YPbPSe in P4/mmm was studied in PBE, where its wavenumber of the lowest-lying optical phonon at the Brillouin zone centre (negative if imaginary) equals 35.45 cm⁻¹.
Experiment gives unstrained ZnS (zincblende, F-43m) an electronic permittivity of 5.07. Experiment gives unstrained ZnS (β, F-43m) a refractive index of 2.4. Within LDA, zinc-blende ZnS in F$\bar{4}$3m (+2% biaxial strain parallel to (001)) is found to have a wavenumber of the lowest-lying optical phonon at the Brillouin zone centre (negative if imaginary) of 280.6 cm⁻¹, an ε$_{∞}$ (isotropic average) of 6.146 and a zero-frequency electronic refractive index (directional average) of 2.479.
Within PBEsol, wurtzite CdSe in P63mc (-1.6% biaxial strain in the (11-20) plane) is found to have a wavenumber of the lowest-lying optical phonon at the Brillouin zone centre (negative if imaginary) of 29.34 cm⁻¹.
Within PET-MAD-S 1.6 (machine-learned potential), LaYO$_{3}$ in P3m1 (+1% biaxial strain parallel to (0001)) is found to have a wavenumber of the lowest-lying optical phonon at the Brillouin zone centre (negative if imaginary) of 105.1 cm⁻¹.
Within PBE, a two-dimensional crystal of FeSe (in-plane ε$_{xx}$ = ε$_{yy}$ = +1.5%) (remark: doubtful) is found to have a wavenumber of the lowest-lying optical phonon at the Brillouin zone centre (negative if imaginary) of 146.8 cm⁻¹.
Within PW91, AlBNP in P3m1 (+2% biaxial strain parallel to (0001)) is found to have a wavenumber of the lowest-lying optical phonon at the Brillouin zone centre (negative if imaginary) of 182.4 cm⁻¹.
In the lab, SiO2 (amorphous) shows an electronic permittivity of 2.15 (high-frequency dielectric constant). In the lab, SiO2 (tridymite) shows a refractive index of 1.47 (average). SiO$_{2}$ in C2/c was studied in PBE, where its wavenumber of the lowest-lying optical phonon at the Brillouin zone centre (negative if imaginary) equals 61.81 cm⁻¹, its ε$_{∞}$ (isotropic average) equals 2.202 and its zero-frequency electronic refractive index (directional average) equals 1.484.
CsGeBrCl$_{2}$ in P4/mmm was studied in PBEsol, where its wavenumber of the lowest-lying optical phonon at the Brillouin zone centre (negative if imaginary) equals -106.3 cm⁻¹.
Within LDA, MoPb$_{2}$ in P6$_{2}$22 is found to have a wavenumber of the lowest-lying optical phonon at the Brillouin zone centre (negative if imaginary) of 52.53 cm⁻¹.
Within PBE, LaYAl$_{2}$O$_{6}$ in R32 is found to have a wavenumber of the lowest-lying optical phonon at the Brillouin zone centre (negative if imaginary) of -83.76 cm⁻¹, an ε$_{∞}$ (isotropic average) of 4.461, a zero-frequency electronic refractive index (directional average) of 2.112 and an optical birefringence (extraordinary minus ordinary) of -0.037.
Ni$_{2}$AuSn in F$\bar{4}$3m was studied in MACE-MPA-0 (machine-learned potential), where its wavenumber of the lowest-lying optical phonon at the Brillouin zone centre (negative if imaginary) equals 99.29 cm⁻¹.
Within r2SCAN+D3(BJ)-ATM, a two-dimensional crystal of ZrTiTe$_{4}$ (remark: doubtful) is found to have a wavenumber of the lowest-lying optical phonon at the Brillouin zone centre (negative if imaginary) of 70.07 cm⁻¹.
Within PET-OMat-S (machine-learned potential), a sheet of NiCl2 is found to have a wavenumber of the lowest-lying optical phonon at the Brillouin zone centre (negative if imaginary) of 158.7 cm⁻¹.
Within PET-OMat-S (machine-learned potential), PbMgTa2N4 in I-4m2 is found to have a wavenumber of the lowest-lying optical phonon at the Brillouin zone centre (negative if imaginary) of -146.7 cm⁻¹.
CoCuSi2As2 in R3m was studied in SevenNet-l3i5 (machine-learned potential), where its wavenumber of the lowest-lying optical phonon at the Brillouin zone centre (negative if imaginary) equals 58.40 cm⁻¹.
Within PBEsol, Ni$_{3}$Al in Fm$\bar{3}$m (at 6 gigapascals) is found to have a wavenumber of the lowest-lying optical phonon at the Brillouin zone centre (negative if imaginary) of 205.6 cm⁻¹.
Within vdW-DF2, CuSbBr$_{4}$ in P2/m is found to have a wavenumber of the lowest-lying optical phonon at the Brillouin zone centre (negative if imaginary) of 32.84 cm⁻¹.
WMoO$_{6}$ in P4cc was studied in r2SCAN, where its wavenumber of the lowest-lying optical phonon at the Brillouin zone centre (negative if imaginary) equals -188.3 cm⁻¹.
Within SevenNet-l3i5 (machine-learned potential), L10 CoPt in P4/mmm is found to have a wavenumber of the lowest-lying optical phonon at the Brillouin zone centre (negative if imaginary) of 133.2 cm⁻¹.
AgCoO2 in R-3m (+1.5% uniaxial strain along [0001]) was studied in PBE, where its wavenumber of the lowest-lying optical phonon at the Brillouin zone centre (negative if imaginary) equals 81.75 cm⁻¹.
Within PBEsol, Li$_{2}$CdPd in Fm$\bar{3}$m is found to have a wavenumber of the lowest-lying optical phonon at the Brillouin zone centre (negative if imaginary) of 96.24 cm⁻¹.
Within PBE+D3(BJ), 3R-MoSSe is found to have a wavenumber of the lowest-lying optical phonon at the Brillouin zone centre (negative if imaginary) of 206.1 cm⁻¹.
cubic LaH$_{2}$ (under uniaxial strain of +1.5% in the [001] direction, other dimensions fixed) was studied in PBEsol, where its wavenumber of the lowest-lying optical phonon at the Brillouin zone centre (negative if imaginary) equals 821.5 cm⁻¹.
CsY2CAs in P4mm was studied in PBE, where its wavenumber of the lowest-lying optical phonon at the Brillouin zone centre (negative if imaginary) equals 40.98 cm⁻¹.
Cu$_{2}$InGaO$_{4}$ in P$\bar{3}$m1 (under uniaxial strain of +1.5% in the [0001] direction, other dimensions fixed) was studied in PBEsol, where its wavenumber of the lowest-lying optical phonon at the Brillouin zone centre (negative if imaginary) equals 47.62 cm⁻¹.
Within SevenNet-0+D3(BJ) (machine-learned potential), LiGaBr$_{4}$ in Cmmm is found to have a wavenumber of the lowest-lying optical phonon at the Brillouin zone centre (negative if imaginary) of -112.2 cm⁻¹.
Ti in P6/mmm was studied in LDA, where its wavenumber of the lowest-lying optical phonon at the Brillouin zone centre (negative if imaginary) equals 136.5 cm⁻¹.
YScO$_{3}$ in R32 was studied in PBEsol, where its wavenumber of the lowest-lying optical phonon at the Brillouin zone centre (negative if imaginary) equals 165.2 cm⁻¹, its ε$_{∞}$ (isotropic average) equals 4.525, its zero-frequency electronic refractive index (directional average) equals 2.127 and its optical birefringence (extraordinary minus ordinary) equals -0.069.
Cu$_{4}$ClI$_{3}$ in Cm was studied in PBEsol, where its wavenumber of the lowest-lying optical phonon at the Brillouin zone centre (negative if imaginary) equals 30.44 cm⁻¹.
gamma-TiH in P42/mmc (-1.2% biaxial strain in the (001) plane) was studied in WC, where its wavenumber of the lowest-lying optical phonon at the Brillouin zone centre (negative if imaginary) equals 194.9 cm⁻¹.
SiSn in P6$_{3}$mc ([1$\bar{1}$00] axis strained uniaxially by +1%) was studied in PET-MAD-S 1.6 (machine-learned potential), where its wavenumber of the lowest-lying optical phonon at the Brillouin zone centre (negative if imaginary) equals 52.38 cm⁻¹.
Within rVV10, V3S4Se2 in P-3m1 (on the lattice of Sn3S4Se2) is found to have a wavenumber of the lowest-lying optical phonon at the Brillouin zone centre (negative if imaginary) of -193.4 cm⁻¹.